Calculated properties

HSE06 predicts that Bi3AlO6 (Cmc21) has a complexity factor of the electrons in HSE06 of 2.4, an electron mass in HSE06, in the lightest direction of 1.00 mₑ, an electron mass in HSE06, in the heaviest direction of 3.41 mₑ, a least vertical distance from the electrons' band to the next, near its edge, in HSE06 of 0.28 eV, an assured complexity factor of the electrons in HSE06 of 1.8 and an assured density-of-states mass of the electrons in HSE06 of 2.08 mₑ.

HSE06 predicts that cubic praseodymium stannate (Pr2Sn2O7) (Fd-3m) (remark: without spin-orbit coupling) has a complexity factor of the electrons in HSE06 of 1, an electron mass in HSE06, in the lightest direction of 0.34 mₑ, an electron mass in HSE06, in the heaviest direction of 0.34 mₑ, a least vertical distance from the electrons' band to the next, near its edge, in HSE06 of 1.69 eV, an assured complexity factor of the electrons in HSE06 of 1 and an assured density-of-states mass of the electrons in HSE06 of 0.33 mₑ.